## AgCo3 [Pmmm]
DFT (PBEsol) results
crystallographic density D_x: 9.790 g/cc
⟨d_NN⟩: 2.401 Å
lattice parameter a: 2.598 Å
unit-cell parameter b: 3.462 Å
lattice constant c: 5.367 Å
avg. NN distance at the Ag site (12 neighbors): 2.653 Å

## Si3Sn [P-4m2, No. 115], (001) in-plane biaxial strain of +1.6%, no out-of-plane cell relaxation
GFN1-xTB (tight binding) results
lowest zone-center optical phonon frequency (negative if imaginary): 82.81 cm-1

## CoNiSn2 [P-3m1]
MACE-MPA-0 (machine-learned potential) results
formation energy per atom: -0.10 eV per atom

## AgCuAl3 intermetallic [P3m1, No. 156], (0001) in-plane biaxial strain of -0.8%
DFT (PBEsol) results
lattice parameter a: 4.196 Å
lattice constant c: 15.60 Å
crystallographic density D_x: 5.287 g/cc
⟨d_NN⟩: 2.504 Å
shortest Al–neighbor distance in the first coordination shell: 2.438 Å
longest center-to-vertex distance in the Al coordination polyhedron: 3.216 Å

## Pb2HfSnO6 (lead hafnium tin oxide) [Pmm2, No. 25], (010) in-plane biaxial strain of +2%
r2SCAN meta-GGA results
average volume per atom: 14.3 Å^3/atom

## HfZr3S8 (hafnium zirconium sulfide), sheet
DFT (PBE) results
formation energy per atom: -1.57 eV per atom

## RuCo3N (ruthenium cobalt nitride) [C2, No. 5]
DFT (PBE) results
net spin moment: 0.75 μB/atom

## TaWCr2P4 (tantalum tungsten chromium phosphide) [Amm2, No. 38]
r2SCAN meta-GGA results
electronic DOS in a window of about ±0.2 eV centered on the Fermi energy: 0.384 states/eV per atom

## CaH2O2, sheet, biaxially strained in plane by +3%
PET-OMat-S (machine-learned potential) results
lowest zone-center optical phonon frequency (negative if imaginary): 223.4 cm-1

## LiMnNbO4 (lithium manganese niobium oxide) [Imma, No. 74]
DFT-LDA results
remark: not the ground state
crystallographic density D_x: 4.824 g/cc
⟨d_NN⟩: 1.950 Å
lattice parameter a: 5.698 Å
unit-cell parameter b: 6.029 Å
lattice constant c: 8.769 Å
avg. NN distance at the Mn site (6 neighbors): 2.054 Å

## trigonal Te [P3121, No. 152], under uniaxial strain of +1.5% in the [1-100] direction
r2SCAN+D3(BJ) results
calculated E_g (direct): 0.387 eV
observed: unstrained Te (hexagonal, P3121): band gap 0.34 eV

## HfZrO4 [P-4m2], -0.8% biaxial strain in the (001) plane
DFT (PBEsol) results
out-of-plane strain ε_⊥ for the (001) orientation: 0.357 %

## Y2Ga3N5 (yttrium gallium nitride) [I4/mmm, No. 139]
PET-OMat-S (machine-learned potential) results
formation energy per atom: -0.64 eV per atom

## RuZrTiN3 (ruthenium zirconium titanium nitride) [P3m1, No. 156]
DFT (PBEsol) results
crystallographic density D_x: 7.712 g/cc
⟨d_NN⟩: 2.143 Å
lattice parameter a: 3.183 Å
lattice constant c: 6.926 Å
avg. NN distance at the Ru site (6 neighbors): 2.107 Å

## antiperovskite SnCa3O [Pm-3m, No. 221], under +3.6% shear between [001] and [110]
DFT (PBE) results
calculated energy gap: 0.00 eV

## Ta5Nb [P2/m], +2.4% uniaxial strain along [001]
DFT (PBEsol) results
electronic density of states at the Fermi level N(E_F): 1.250 states/eV per atom
strain energy E_s: 5.611 meV atom⁻¹
σ (uniaxial, tension positive): 4.315 GPa